Computed values

F-43m 3C-SiC with Zn impurities filling 3.12% of the C sites (N_Zn = 1.5×10²¹ cm⁻³) (periodic dopants in the neutral charge state, lattice vectors of the r2SCAN-relaxed undoped host, spin-orbit effects omitted) was studied in HSE06 on r2SCAN geometries (remark: not checked against measurements; the valence band edge is ill-defined), where its calculated mean energy of the second-lowest majority-spin Zn p level in the gap (above the valence band edge) equals 1.37 eV, its calculated bottom of the second-lowest majority-spin Zn p level in the gap (above the valence band edge) equals 1.37 eV, its calculated top of the second-lowest majority-spin Zn p level in the gap (above the valence band edge) equals 1.37 eV, its filling of the second-lowest majority-spin Zn p level in the gap equals 100 % and its share on Zn of the second-lowest majority-spin Zn p level in the gap equals 26 %. Within PBEsol, diffusion of interstitial hafnium in quartz-type germanium dioxide (path: the lowest for long-range travel along one line, charge +4) (remark: a rival form or path lies close; not checked against measurements) is found to have a lowest principal value of the elastic dipole difference, saddle point minus orientation-averaged ground state (positive = expansive) of -4.1 eV, an intermediate principal value of the saddle-point elastic dipole tensor relative to the orientation-averaged ground state (positive = expansive) of -1.8 eV and a maximum eigenvalue of the elastic dipole difference P_saddle − ⟨Pgs⟩, with ⟨ ⟩ the average over orientations (positive = expansive) of 6.9 eV. Within HSE06 on r2SCAN geometries, an In atom (bonded to 5 O; 3.95 Å from the defect) at interstitial H (charge +1; as a hydroxyl; nearest metals Ga at 2.4 Å, Ga at 2.4 Å, In at 2.8 Å, In at 2.9 Å and Ga at 3.0 Å) in amorphous indium-gallium oxide (1:1 In:Ga) (remark: such values missed their lab check, which had only other elements; a learned potential made the glass; includes a lasting rearrangement of the glass; the sign means little, as η is near 1) is found to have a ¹¹⁵In nuclear quadrupole coupling constant (C_Q) of -201 MHz. Within r2SCAN, an In atom (bonded to 5 O; 3.94 Å from the defect) at an O vacancy with one H 2.1 Å away (charge -1; as H on metal; the missing O was bonded to 2 In, 1 Ga and 1 Zn; the metals nearest to the vacant site are In at 1.3 Å, In at 2.1 Å, Ga at 2.3 Å, Zn at 2.7 Å and Ga at 3.4 Å) in amorphous InGaZnO₄ cooled from the melt at 3 K/ps (remark: not checked against measurements; a learned potential made the glass; metals trap two of the electrons, and in HSE06 such forms are almost never as stable as charge +1; without the cell's charged background, about 0.2 eV higher per unit of positive charge; with the core hole its sign may differ) is found to have an initial-state contribution to the In 1s binding energy shift from the average over In atoms in the defect-free film of 0.34 eV and a ΔEB(In 1s, initial state) with respect to the same site in the defect-free cell of 0.27 eV. AlMe2(OiPr) adsorbed on Si(100)-(2×1), with one NH2 and one H on each dimer, and every NH2 on the same side of the row (molecularly adsorbed at 0.85 per nm²) was studied in RPBE-D3//r2SCAN+rVV10 (remark: not checked against measurements; counts from the monomer, though the vapour can be largely dimers), where its adsorption energy, negative when adsorption is favourable equals -1.38 eV. Within r2SCAN on HSE06 geometries, substitutional rhenium on the aluminum site in alpha-alumina (#167) (charge +1, spin 3/2, about C3 symmetry, nucleus: O with 3 Al at 1.86 to 2.01 Å and 1 Re at 1.98 Å, 1.98 Å from the atom with the most spin, mean of 3 alike) (remark: the sign means little, as η is near 1) is found to have a ¹⁷O quadrupolar coupling constant CQ of 2.68 MHz. Al-site-doped AlN (P63mc, [Sn]/([Sn]+[Al]) = 2.78%, N_Sn = 1.3×10²¹ cm⁻³) (periodic dopants in the neutral charge state, lattice vectors of the r2SCAN-relaxed undoped host, spin-orbit effects omitted) was studied in TASK on r2SCAN geometries (remark: not checked against measurements), where its calculated centroid of the majority-spin Sn s-derived in-gap level, measured from the valence band maximum equals 3.97 eV, its calculated E_min − E_VBM of the majority-spin Sn s in-gap band equals 3.82 eV, its calculated maximum energy of the majority-spin Sn s-derived gap states above the VBM equals 4.04 eV, its occupation of the in-gap Sn s level in the majority-spin channel equals 100 % and its fraction on the tin atom of the majority-spin Sn s level in the gap equals 31 %. Within r2SCAN + transition-state theory, hydrogen interstitial defect in amorphous In-Ga-Sn oxide of metal composition In:Ga:Sn = 4:1:1 (independent structural model 4 with 155 atoms) (remark: a learned potential made the glass; the activation energy is too high, to judge by measurements on In-Ga-Zn oxides) is found to have an Ea of defect diffusion in charge state +1, 100–400 °C of 1.31 eV and a log10 D0 (cm²/s), q = +1, 100–400 °C of -1.3. the aqueous oxidation of the Si-H bond of Si-H at a corner of a ten-atom cage cut from silicon and capped with H, as on a (111) face (a cluster model of silicon) by H2O2 with HF (3 more explicit waters, c(etchant) = 1 mol/L, etchant preassembled, oxidation in one step) was studied in r2SCAN-D4/SMD//B3LYP-D4 (remark: this method missed its lab check), where its Gibbs free energy barrier at 25 °C (largest rise from the reactants or any preceding minimum) equals 103.0 kJ/mol and its log10 of the pseudo-first-order Eyring rate constant per bond in s⁻¹ at 25 °C and 1 mol/L preassociated etchant equals -5.3. Within PBEsol on r2SCAN geometries, rhenium diffusing by the vacancy mechanism in tetragonal Nb₄N₃ (#139) (on the Nb sublattice, in a pair with one Nb vacancy) (remark: not checked against measurements; activation energies built on it missed their lab check) is found to have an activation energy for migration within the (001) plane of 3.62 eV, an upper-bound activation energy for migration in three dimensions of 4.89 eV and an E_saddle,max (solute hops) − E_min (solute–vacancy pair) of 3.62 eV. Within PBE0-D4//rev-vdW-DF2, solid Yb(C11H24N3)(C5H5)2 (C11H24N3 has SMILES CC(C)[N-]C(=NC(C)(C)C)NC(C)C) (molecular crystal, space group Pbca, 8 formula units per primitive cell) (remark: the same calculation in rev-vdW-DF2 missed its lab check on differences between like compounds) is found to have a static energy of sublimation ΔE_sub, phonons and molecular vibrations excluded of 115.8 kJ/mol, an enthalpy of sublimation at 298 K, estimated as the static sublimation energy minus 2RT of 110.8 kJ/mol and a D4 term of the sublimation energy excluding zero-point and thermal effects of 127.0 kJ/mol. Within r2SCAN, hexagonal cadmium sulfide (#186) (wurtzite-type, sheared along [21̄1̄0] on (0001) with the remaining stresses relaxed to zero) is found to have a d(Cd–S) of the most stretched bond at shear strain γ = 17.5% of 2.565 angstrom, a d(Cd–S) of the most stretched bond at shear strain γ = 21% of 2.571 angstrom, a d(Cd–S) of the most stretched bond at shear strain γ = 24.5% of 2.578 angstrom, a d(Cd–S) of the most stretched bond at shear strain γ = 28% of 2.585 angstrom, a d(Cd–S) of the most stretched bond at shear strain γ = 29.8% of 2.588 angstrom and a d(Cd–S) of the most stretched bond at shear strain γ = 31.5% of 2.592 angstrom. Substitutional niobium on the hafnium site adjacent to substitutional fluorine on the oxygen site in m-hafnium oxide (charge +1, spin 1/2, on the O site with 3 Hf at a mean 2.08 Å, about C1 symmetry, nucleus: O with 1 Nb at 2.14 Å and 3 Hf at 2.14 to 2.26 Å, 2.14 Å from the atom with the most spin) was studied in HSE06, where its ¹⁷O A_iso equals 0.24 MHz, its ¹⁷O dipolar hyperfine coupling T (A∥ = a_iso + 2T) equals -4.34 MHz, its ¹⁷O quadrupolar coupling constant CQ equals -0.96 MHz, its EFG asymmetry parameter η equals 0.26, its Voronoi spin population of the atom equals 0.032 electrons and its net p-electron spin within the atom's projector augmented-wave sphere equals 0.009 electrons. The reaction PH3(g) → PH2* + H* (dissociative adsorption; PH2 goes to the Ga atom and H to the As atom) at two top atoms that face each other across a trough (bare Ga and bare As) on clean GaAs(110) surface (cell cross-section 1.35 nm² parallel to the surface) was studied in transition-state theory on HSE06-D3(BJ)//r2SCAN+rVV10 (remark: r2SCAN+rVV10 missed its lab check on barriers), where its decadic logarithm of the rate per available site in 1/s, from the gas phase over the barrier, at 1 Torr and 400 °C equals 4.2, its decadic logarithm of the rate per available site in 1/s, from the gas phase over the barrier, at 1 Torr and 550 °C equals 3.9, its decadic logarithm of the rate per available site in 1/s, from the gas phase over the barrier, at 1 Torr and 700 °C equals 3.7, its log₁₀ of the first-order rate constant for reaction from the adsorbed state, in s⁻¹, at 400 °C equals 7.8, its log₁₀ of the first-order rate constant for reaction from the adsorbed state, in s⁻¹, at 550 °C equals 8.6 and its log₁₀ of the first-order rate constant for reaction from the adsorbed state, in s⁻¹, at 700 °C equals 9.2. Co on Si's site in 3C-SiC (F-43m) (3C polytype, charge -1, spin 2, about D2d symmetry, nucleus: C with 3 Si at 1.85 Å and 1 Co at 1.99 Å, 1.99 Å from the atom with the most spin, mean of 4 alike) was studied in r2SCAN on HSE06 geometries (remark: in a test radical the isotropic part was over 25% off the all-electron value), where its isotropic ¹³C hyperfine coupling constant equals 10.3 MHz and its ¹³C anisotropic hyperfine parameter b (A∥ = a + 2b) equals 4.27 MHz. Within LDA, Al-doped ferroelectric orthorhombic ZrO₂ (Pca2_1) with 12.5% of the cations substituted, the dopants clustered on neighboring sites and charge-compensating vacancies on 3.12% of the O sites (Zr₂₈Al₄O₆₂ supercell, cell shape and volume relaxed to zero stress) (remark: not checked against measurements; uncertain, as one strain is very soft) is found to have a VRH bulk modulus of 167 GPa and a GH of 85 GPa.